Computed values

compound	space group	case	theory	remark	result
Y2RuFeSi2	P-4m2, tetragonal	Pb on the Si site, 1 in 8	GGA-PBEsol	-	density of states N(E) averaged over approximately E_F ± 0.4 eV 0.855 states/eV per atom
Ti4Ir3	P-1, triclinic	neutral Ir vacancy defect (site 2 of 3), 28-atom cell	r2SCAN+SOC	-	density of states N(E) averaged over approximately E_F ± 0.4 eV 0.730 states/eV per atom
1T-palladium diselenide	-	Ni on the Pd site, 1 in 9	r2SCAN+rVV10	-	density of states N(E) averaged over approximately E_F ± 0.4 eV 0.384 states/eV per atom
PdAuCu2Sn2	Imma	-	r²SCAN	doubtful	density of states N(E) averaged over approximately E_F ± 0.4 eV 0.334 states/eV per atom
G-phase MnAl12	-	Au on the Al site, 4.17% Au	r²SCAN	-	density of states N(E) averaged over approximately E_F ± 0.4 eV 0.316 states/eV per atom
Sr5Al6	P-6m2	neutral Sr vacancy (14-fold site), 33-atom cell	GGA-PBEsol	-	density of states N(E) averaged over approximately E_F ± 0.4 eV 0.650 states/eV per atom
cubic niobium-tin	-	Ti on the Sn site, 1 in 8	r²SCAN	-	density of states N(E) averaged over approximately E_F ± 0.4 eV 1.034 states/eV per atom
W3ReSe4Te4	Imm2	As substituting for Se (next to 3 W), 25% As	MS-B86bl	-	density of states N(E) averaged over approximately E_F ± 0.4 eV 0.418 states/eV per atom
TaFeGe	P-62m, hexagonal	Al on the Ge site (next to 6 Fe and 3 Ta), 11.1% Al	HSE06	doubtful: the cells may be in different spin or electronic states, so their differences needn't come from the stated change	density of states N(E) averaged over approximately E_F ± 0.4 eV 0.503 states/eV per atom; M_tot per cell 19.62 μB
Ti10ON	P-1	-	AM05	-	density of states N(E) averaged over approximately E_F ± 0.4 eV 0.913 states/eV per atom
NiNb2S6	C2/m, monoclinic	neutral Nb self-interstitial, 27-atom cell	LDA	-	density of states N(E) averaged over approximately E_F ± 0.4 eV 0.332 states/eV per atom
La6Bi2AsTe3	P-1, triclinic	Ge on the Bi site, 1 in 6	r²SCAN	-	density of states N(E) averaged over approximately E_F ± 0.4 eV 0.423 states/eV per atom
PtCu5Ni	P1, triclinic	-	r2SCAN+rVV10	-	density of states N(E) averaged over approximately E_F ± 0.4 eV 0.507 states/eV per atom
TiSnPt2Se8	P3m1, trigonal	Sb on the Sn site, 1 in 4	r2SCAN+D3(BJ)	-	density of states N(E) averaged over approximately E_F ± 0.4 eV 0.231 states/eV per atom
alpha-dicobalt silicide	-	Pt on the Co site (site 1 of 2), 1 in 16	GGA-PBEsol	-	density of states N(E) averaged over approximately E_F ± 0.4 eV 0.944 states/eV per atom; spin polarization near the Fermi level -7.21 %; M_tot per cell 4.304 μB; maximum local spin moment 0.453 μB
ordered Ta0.625Nb0.375W	Cmm2, orthorhombic	Hf on the Ta site (site 5 of 5), 20% Hf	SG4	-	density of states N(E) averaged over approximately E_F ± 0.4 eV 0.817 states/eV per atom